Simulation summary

[r²SCAN+rVV10] bare Cu(111), reaction [C4H9S]* + Ru(EtCp)2 → EtCp* + [C4H9S]Ru(EtCp) (Ru(EtCp)2 = bis(ethylcyclopentadienyl)ruthenium) at a full inhibitor layer of butanethiol (bound by BuSH → C4H9S* + ½ H2; 6.1 per nm²), less one molecule per cell,, 1.48 nm² cell (remark: an inhibitor lifts off the surface, over an unknown barrier; an unconfirmed saddle; includes a rearrangement of the surface): TS bond length of the reacting Ru–S pair = 2.42 Å, shortest reacting Ru–C bond distance in the transition-state structure, of 5 = 2.23 Å, transition-state Ru···C separation, maximum of 5 reacting pairs = 2.77 Å, TS bond length of the reacting C–Cu pair = 2.61 Å